Calculated properties

formula, system, functional, remark, quadrupole coupling C_Q of ¹¹⁵In [MHz]
amorphous InGaZnO4, "In atom (bonded to 5 O; to 6 O without the defect; 2.19 Å from the defect) at an O vacancy (charge +2; the missing O was bonded to 3 In and 1 Zn; nearest metals Zn at 1.7 Å, In at 2.2 Å, In at 2.3 Å, Ga at 3.1 Å and Ga at 3.3 Å)", HSE06 on r2SCAN geometries, "such values missed their lab check, which had only other elements; a learned potential made the glass; includes a lasting rearrangement of the glass; the sign means little, as η is near 1", 245